Within HSE06+BSE, BN [P-6m2] (-4.5% uniaxial strain along [1-100]) is found to have a binding energy of the lowest direct exciton of 0.662 eV, an energy of the lowest bright exciton of 5.176 eV and a refractive index at 589 nm with excitons of 2.171. As measured, unstrained BN (hBN, P63/mmc) has an exciton binding energy of 149 meV (single crystal, optical absorption and cathodoluminescence). As measured, unstrained BN (zincblende, F-43m) has a refractive index of 2.117 (visible range).

Within G0W0+BSE, Cs2KCuF6 [Fm-3m] is found to have a binding energy of the lowest direct exciton of 4.912 eV and an energy of the lowest bright exciton of 4.691 eV.

fergusonite LaNbO4 [C2/c] was studied in HSE06+BSE (remark: doubtful), where its binding energy of the lowest direct exciton equals 0.844 eV, its energy of the lowest bright exciton equals 4.840 eV and its refractive index at 589 nm with excitons equals 2.227. Experimentally, it has a refractive index of 2.105 (at 589 nm, middle principal value).

AlB5N6 [P3m1] was studied in HSE06+BSE, where its binding energy of the lowest direct exciton equals 0.779 eV, its energy of the lowest bright exciton equals 5.515 eV and its refractive index at 589 nm with excitons equals 2.145.

wurtzite-derived Mg2PN3 (+1% uniaxial strain along [001], other dimensions held) was studied in HSE06+BSE, where its binding energy of the lowest direct exciton equals 0.562 eV and its refractive index at 589 nm with excitons equals 2.096.

BSiPN4 [R3] was studied in HSE06+BSE, where its binding energy of the lowest direct exciton equals 0.853 eV, its energy of the lowest bright exciton equals 5.234 eV and its refractive index at 589 nm with excitons equals 2.024.

tetragonal LaOF was studied in HSE06+BSE (remark: doubtful), where its binding energy of the lowest direct exciton equals 1.053 eV, its energy of the lowest bright exciton equals 5.502 eV and its refractive index at 589 nm with excitons equals 1.897.

Within G0W0+BSE, cristobalite-type BAsO4 (+2.4% biaxial strain in the (110) plane) is found to have a binding energy of the lowest direct exciton of 1.827 eV, an energy of the lowest bright exciton of 6.482 eV and a refractive index at 589 nm with excitons of 1.695. In experiments on unstrained BAsO4 (tetragonal, I-4), the refractive index is 1.68 (at 589 nm).

Al2WO6 [P-31m] (at 2.5 GPa) was studied in HSE06+BSE, where its binding energy of the lowest direct exciton equals 1.005 eV, its energy of the lowest bright exciton equals 3.502 eV and its refractive index at 589 nm with excitons equals 2.323.

Within HSE06+BSE, BaSrSe2O6 [R-3] is found to have a binding energy of the lowest direct exciton of 1.326 eV, an energy of the lowest bright exciton of 4.490 eV and a refractive index at 589 nm with excitons of 1.898.

Within HSE06+BSE, AlNbO4 [P2/c] is found to have a binding energy of the lowest direct exciton of 0.863 eV, an energy of the lowest bright exciton of 4.088 eV and a refractive index at 589 nm with excitons of 2.238.

CsHO [Cmc21] (+3% biaxial strain in the (001) plane, other dimensions held) was studied in G0W0+BSE, where its binding energy of the lowest direct exciton equals 0.741 eV and its refractive index at 589 nm with excitons equals 1.744.